Q: What does r2SCAN+rVV10 give for Ba<sub>4</sub>C<sub>7</sub> in P2<sub>1</sub>2<sub>1</sub>2<sub>1</sub>, #19?
A: The net magnetization is 0.00 μB per atom.

Q: What does DFT-r2SCAN give for Bi<sub>4</sub>Ti<sub>3</sub>O<sub>12</sub> in I4/mmm, #139?
A: The net magnetization is 0.00 μB per atom.